Computed values

Formula & Space group & System & Method & Remark & a$_{iso}$(⁷³Ge) [MHz] & Uniaxial part (A∥ − A$_{iso}$)/2 of the Ge-73 hyperfine tensor [MHz] \\
\hline
diamond-cubic germanium & Fd-3m & interstitial vanadium, at the measured lattice, charge +1, spin 2, about Td symmetry, nucleus: Ge with 4 Ge at 2.45 Å, 6.33 Å from the atom with the most spin, mean of 24 alike & DFT-HSE06 & a mean over unlike nuclei or directions; the isotropic part lacks core polarization & -0.43 & -0.04 \\